Calculated properties

Within GW (G₀W₀@PBE), PbTiO3 in Pm-3m (on the lattice of PbZrO3) is found to have a calculated band gap of 2.5 eV. Within TPSS, TiZn2 in P63/mmc (-0.5% uniaxial strain along [11-20]) is found to have a calculated band gap of 0.0 eV. Within hybrid DFT (HSE06), ordered MoS0.5Se1.5 in P-3m1 (P-3m1 order with 20% unlike pairs) is found to have a calculated band gap of 0.9 eV. ordered NiGe0.5Si0.5 in Pmm2 (+2% biaxial strain in the (001) plane) was studied in WC, where its calculated band gap equals 0.0 eV.